First-principles data

InN(0001)-(2×2):H with N adatoms, reaction AlCH3(g) → AlCH3* (adsorption of a growth species), 1.30 nm² supercell by r2SCAN+rVV10 (remark: not checked against measurements; a bond of the slab itself opens) → adsorption energy (negative values indicate binding) -3.55 eV
N(ads) on the Al-terminated (110) face of Al3Ti, 1.4 nitrogen atoms per square nanometre, energetically most favourable site by r2SCAN+rVV10 on rescaled rev-vdW-DF2 geometries (remark: the same calculation in rev-vdW-DF2 missed its lab check on pure metals) → adsorption energy of N relative to gas-phase NH3 − 3/2 H2 (negative = exothermic) -0.43 eV
one Ar atom on free-standing monolayer 1H-MoS2 with a hole of one ring (three Mo and three S columns) by r2SCAN+rVV10 (remark: r2SCAN+rVV10 missed its lab check on the few such cases measured; the empty sheet may be in a higher spin state) → physisorption energy (negative if bound) -0.287 eV
adsorbate-free InP(111)A in its (2×2) phase, reaction As4(g) → As4* (adsorption of a growth species), 1.80 nm² supercell by RPBE//r2SCAN+rVV10 (remark: not checked against measurements) → adsorption energy (negative values indicate binding) 0.13 eV
H/AlN(000-1), reaction GaCl(g) → GaCl* (adsorption of a growth species), three-quarters of the surface atoms H-terminated, A = 1.00 nm² per cell by HSE06-D3(BJ)//r2SCAN+rVV10 (remark: not checked against measurements) → adsorption energy (negative values indicate binding) -1.62 eV
O(ads) on the Al-terminated (100) face of NiAl, 1.5 oxygen atoms per square nanometre, energetically most favourable site by rev-vdW-DF2 (remark: this method missed its lab check on pure metals; the clean slab may be magnetic) → binding energy of O on the surface with respect to gaseous H2O − H2 (negative when exothermic) -1.90 eV